First-principles data

Compound & Case & Functional & Remark & Result \\
\hline
gas-phase dissociative ionization e⁻ + SiH2(OtBu) → SiH2 + OtBu⁺ (rearranged) + 2 e⁻ & - & ωB97M-V//ωB97X-D3(BJ) & not checked against measurements & reaction threshold energy from thermochemistry at 0 K 9.46 eV \\
dissociative electron attachment to gas-phase OsOF yielding F⁻ and OsO & - & B2GP-PLYP-D3(BJ)//ωB97X-D3(BJ) & not checked against measurements; a ground state's spin is unsure; lacks the spin-orbit correction & reaction threshold energy from thermochemistry at 0 K 2.30 eV \\
an O vacancy with added H and F near the interface of amorphous Al2O3 on amorphous InGaZnO4 & 2.4 Å into the amorphous InGaZnO4 from interface 1 & HSE06 hybrid DFT & one site in one model; a nearby site is lower; a lower state of another sort isn't counted; a lower structure may be missing; not checked against measurements & passivation energy relative to H$_{2}$ and F$_{2}$ molecular reservoirs (negative = exothermic), E$_{F}$ at midgap of amorphous InGaZnO$_{4}$ -5.64 eV; passivation reaction energy (negative if exothermic) from HF (Fermi level at mid-gap of amorphous InGaZnO4) -2.74 eV \\
gas-phase dissociative electron attachment e⁻ + BEt → B + C2H5⁻ & - & r2SCAN-D4//ωB97X-D3(BJ) & not checked against measurements & reaction threshold energy from thermochemistry at 0 K 3.93 eV \\
aqueous-phase Si–Cl bond breaking by F⁻ attack on a Si(SiH$_{3}$)$_{3}$–Cl cluster representing silicon after halogen etching & with 2 extra explicit water molecules and 1 M etchant, via an associative route & DLPNO-CCSD(T)/CBS//B3LYP-D4 plus ωB97M-V/SMD solvation & this method missed its lab check; the change with temperature is unreliable; rough, as its top isn't a saddle & log₁₀(k$_{TST}$/s⁻¹) per bond (80 °C, [etchant] = 1 M) 6.6 \\
otherwise H-covered Si(001)-2×1 & reaction SbH3(g) → SbH2* + H* (dissociative adsorption) at the two atoms of one dimer (bare Ge and bare Ge), 2.36 nm² cell & HSE06-D3(BJ)//r2SCAN+rVV10 with a ωB97M-V cluster correction & r2SCAN+rVV10 missed its lab check on barriers & transition-state energy relative to the adsorbed state 0.74 eV; apparent barrier referenced to separated reactants -0.15 eV; E$_{a}$,rev 2.18 eV \\
amorphous In-Zn oxide (In:Zn = 1:1) & O atom (neighbours Zn at 1.98 Å (which has 4 O), In at 2.05 Å (5 O), In at 2.16 Å (6 O)), defect-free, quenched sample 2, 1 eV broadening, energy scale calibrated to ZnO's measured peak & LAK with a full core hole on r2SCAN geometries & such values missed their lab check; a learned potential made the glass & O K-edge onset energy (σ = 0.25 Mb) 531.25 eV; centroid energy of the O K-edge absorption spectrum between 528 and 548 eV 537.95 eV; O K-edge XANES peak energy (peak 1 of 3) 533.8 eV; photon energy of O K-edge absorption peak 2 of 3 536.6 eV; hν at O K-edge XAS peak 3 of 3 547.1 eV \\
InGaZnO$_{4}$ (amorphous, quench rate = 270 K/ps) & Zn atom (bonded to 4 O; 2.44 Å from the defect) at interstitial H (charge -1; as a hydroxyl; nearest metals Zn at 2.4 Å, Zn at 2.4 Å, In at 2.5 Å, Ga at 2.6 Å and In at 2.6 Å) & HSE06 on r2SCAN geometries & such values missed their lab check; a learned potential made the glass; metals trap two of the electrons, and in HSE06 such forms are almost never as stable as charge +1 & ⁶⁷Zn NMR quadrupolar coupling parameter C_Q -21.0 MHz \\